First-principles data

TiN (100), bare, reaction MoO2(acac)2 → C10H13MoO6* + H* (by C-H scission, with the H going to the surface's N; MoO2(acac)2 = bis(acetylacetonato)dioxomolybdenum), 1.78 nm² of surface per supercell by rev-vdW-DF2//r2SCAN+rVV10 (remark: not checked against measurements) → reaction energy (from the separated reactants to the adsorbed products) -3.87 eV